| Compound | Case | Functional | Remark | Work function (WF) of the surface with the adsorbed species [eV] |
|---|---|---|---|---|
| bare Ru(0001) | reacted O2 (split into 2 × O (on Ru)), coverage 0.99 per nm² | r2SCAN on r2SCAN+rVV10 geometries | other products may be lower | 5.20 |
| clean Mo(110) surface | adsorbed product of the step WF5* → WF4* + F* (earlier: WF6 dissociates at its bond to F), coverage 0.89 per nm² | r2SCAN on r2SCAN+rVV10 geometries | the product may have lower forms | 4.84 |
| clean TiN(100) | intact adsorbed EtI, coverage 0.86 per nm² | r2SCAN on r2SCAN+rVV10 geometries | - | 2.45 |
| Ir(111)-(2×2) with 0.25 ML of O in fcc sites | reacted Ta(NMe2)5 (split into C10H28N5Ta (on Ir and O) and 2 × H (on Ir)), coverage 0.98 per nm² | r2SCAN on r2SCAN+rVV10 geometries | other products may be lower | 3.86 |